Computed values

When N₂OSi₂ (Cmc2₁, no. 36) (uniaxial [100] strain of +1%) is calculated with PBE, the hole conductivity effective mass (directional harmonic mean) is 2.198 m₀, the total energy per atom referenced to zero strain is 0.970 meV per atom and the uniaxial stress (tension positive) is 2.752 GPa.

When GeN₈Si₃SnZr (R3m, no. 160) (uniaxial [0001] strain of +1.2%) is calculated with PBEsol, the hole conductivity effective mass (directional harmonic mean) is 0.425 m₀, the total energy per atom referenced to zero strain is 1.435 meV per atom and the uniaxial stress (tension positive) is 3.803 GPa.

We ran PBE+D3(BJ) on Al5PAsSb3 (R3m) and found that its hole conductivity effective mass (directional harmonic mean) is 0.217 m₀.

We ran GLLB-SC on wurtzite MgSe (+5.4% shear deformation between [0001] and [112̄0]) and found that its hole conductivity effective mass (directional harmonic mean) is 0.674 m₀.

When Li2TaNbO6 (R3) (at 3 GPa) is calculated with LDA (remark: doubtful), the hole conductivity effective mass (directional harmonic mean) is 3.193 m₀.

We ran PBE on GaN₄Sc₂Y (Cm, no. 8) (at 4 GPa) and found that its hole conductivity effective mass (directional harmonic mean) is 0.520 m₀.

We ran PBEsol on As₄Ba₃Sn₂ (P2₁/c, no. 14) (uniaxial [001] strain of +2.4%) and found that its hole conductivity effective mass (directional harmonic mean) is 1.284 m₀.

We ran PBEsol on As₂K₄Zn (R3̄m, no. 166) (remark: doubtful) and found that its hole conductivity effective mass (directional harmonic mean) is 2.111 m₀.

When Ba₂O₉SrTi₃ (P4/mmm, no. 123) (uniaxial [100] strain of -4.5%) is calculated with r²SCAN, the hole conductivity effective mass (directional harmonic mean) is 1.195 m₀, the total energy per atom referenced to zero strain is 25.21 meV per atom and the uniaxial stress (tension positive) is -14.97 GPa.

When a nanosheet of MoS₂ is calculated with revTPSS, the hole conductivity effective mass (directional harmonic mean) is 0.572 m₀.

We ran PBE+D3(BJ) on CdMgTe₄Zn₂ (P4̄m2, no. 115) and found that its hole conductivity effective mass (directional harmonic mean) is 0.235 m₀.

We ran LDA on Au₃S₂TaTe₂ (Cmm2, no. 35) (-2.4% biaxial strain parallel to (010)) and found that its hole conductivity effective mass (directional harmonic mean) is 0.250 m₀, its total energy per atom referenced to zero strain is 9.366 meV per atom and its ⟨σ∥⟩ (tension positive) is -2.446 GPa.

We ran PBE+D3(BJ) on LiO₃P (R3m, no. 160) and found that its hole conductivity effective mass (directional harmonic mean) is 2.384 m₀, its stiffness matrix element C11 is 54.59 GPa, its stiffness matrix element C12 is 27.96 GPa, its stiffness matrix element C13 is -10.47 GPa and its stiffness matrix element C33 is 16.98 GPa.

We ran r²SCAN on AsGe₂P₃Zn₂ (C2, no. 5) (at 3 GPa) and found that its hole conductivity effective mass (directional harmonic mean) is 0.217 m₀.

When Mg2Cd4ZnSe7 (R3m) is calculated with PBEsol, the hole conductivity effective mass (directional harmonic mean) is 0.297 m₀.

We ran PBEsol on Mg3Zn2O5 (C2/m) (+3% uniaxial strain along [001]) (remark: doubtful) and found that its hole conductivity effective mass (directional harmonic mean) is 0.982 m₀.